Calculated properties

With r²SCAN, we obtain for a Ni substitutional on Cr in NaCrSe₂ (sodium chromium selenide) (P3̄m1) (1 in every 9 substituted) a substitution energy of 2.09 eV.
Calculations on Mn₂IrN (manganese iridium nitride) (P6̄m2) with PBEsol+DMFT yield a largest lasting moment of a d shell in the paramagnet of 0.660 μB and a largest instantaneous moment of a d shell of 2.143 μB.
Calculations on the (0001) surface of Nb2Co3Zn2 (R-3m) (6.3 Å film) with BLYP yield a density of states within about 0.2 eV of the Fermi level of 0.472 states/eV per atom and a largest spin moment on one atom of 0.017 μB.
With r2SCAN+SOC, we obtain for the (010) face of IrTe₅ (iridium telluride) (C2/m) (film thickness 10.2 Å) (remark: doubtful: it includes the strain energy of another functional's geometry) a surface energy of 0.55 J/m².
Calculations on a Ga substitutional on Be in BaBePH (P3m1) (1 in every 9 substituted) with r2SCAN+rVV10 yield a calculated widest gap near the Fermi level of 1.304 eV and a calculated gap between filled and empty levels of 0.000 eV.
With r²SCAN, we obtain for a (010)-cut slab of intermetallic Ca₂PdAu (about 9 Å thick, orientation given in the ordered crystal's axes, with zinc in place of the outermost gold) a calculated band gap of 0.00 eV.
With AM05, we obtain for a Cu substitutional on Zn in ilmenite-type ZnGeO₃ (R3̄) (1 in every 8 substituted) a net spin moment of the cell of 1 μB and a largest spin moment on one atom of 0.589 μB.
Calculations on an Al substitutional on Pb (site 2 of 3) in Pb₃Sn₂HgTe₆ (lead tin mercury telluride) (Pm) (1 in every 6 substituted) with r²SCAN yield a lattice constant a of 7.771 Å, a lattice constant b of 4.496 Å, a lattice constant c of 11.11 Å, a mean distance from the doped site to its 6 nearest neighbours of 2.890 Å and a change in volume per atom of -3.010 %.